HSE predicts that an O vacancy with added 2 H near the interface of monoclinic HfO2(001) on amorphous SiO2 (0.5 Å into the monoclinic HfO2 from interface 2) (remark: one site in one model; includes a wider rearrangement of the stack; not checked against measurements) has a binding energy (positive if bound) relative to 2 separate atoms of interstitial H 3.2 Å into the amorphous SiO2 (Fermi level at the CBM of monoclinic HfO2) of 1.48 eV.